First-principles data

| formula | system | theory | remark | reactive chemisorption energy, gas-phase reference (negative = exothermic) [eV] |
|---|---|---|---|---|
| SiHCl3 adsorbed on bare GaAs(110) | coverage 0.74 per nm², reacted: split into SiHCl2 (on As) and Cl (on Ga), 1 Si-Cl bond opened | ωB97M-V//r2SCAN+rVV10 | the same calculation in r2SCAN+rVV10 missed its lab check; other products may be lower | -1.20 |
| F2 adsorbed on bare bixbyite In2O3(111) | coverage 0.56 per nm², reacted: split into 2 × F (on In), 1 F-F bond opened | r2SCAN+rVV10 | not checked against measurements; other products may be lower | -4.06 |
| RuO4/Ge(100)-(2×1) with OH and H on opposite ends of each dimer and every OH on the same side of the row | coverage 0.78 per nm², reacted: RuO4H (with H from the surface, on Ge) | rev-vdW-DF2//r2SCAN+rVV10 | not checked against measurements; other products may be lower | -2.99 |
| SiHMe3 adsorbed on hydroxylated wurtzite ZnO(0001), with 5.6 bridging OH per nm² | coverage 0.92 per nm², reacted: split into SiC3H9 (on O) and H (on Zn), 1 Si-H bond opened | RPBE-D3//r2SCAN+rVV10 | not checked against measurements; the slab has an unscreened polarization field; other products may be lower | -1.68 |
| InMe3 adsorbed on Si(111), with one OH on each top Si atom | coverage 0.87 per nm², reacted: split into InC2H7O (with OH from the surface, unbound) and CH3 (on Si), 1 In-C bond opened | r2SCAN+rVV10 | not checked against measurements; an idealized termination; other products may be lower | -1.14 |
| Hf(NMe2)4 adsorbed on fluorinated anatase TiO2(001), with 4.7 terminal F per nm² | coverage 0.78 per nm², reacted: split into HfC6H18N3 (on F, O and Ti) and C2H6N (on Ti), 1 Hf-N bond opened | RPBE-D3//r2SCAN+rVV10 | not checked against measurements; the real surface's reconstruction is left out; other products may be lower | -2.18 |
| NF3 adsorbed on hydroxylated monoclinic HfO2(001), with 7.6 bridging OH per nm² | coverage 0.95 per nm², reacted: split into NO (with O from the surface, on O) and 3 × F (on Hf), 3 F-N bonds opened | HSE06-D3//r2SCAN+rVV10 | not checked against measurements; other products may be lower | -5.44 |
| SiH3(NMe2) adsorbed on bare β-Si3N4(10-10) | coverage 0.76 per nm², reacted: split into SiC2H8N (on N) and H (on Si), 1 Si-H bond opened | RPBE-D3//r2SCAN+rVV10 | not checked against measurements; other products may be lower | -4.00 |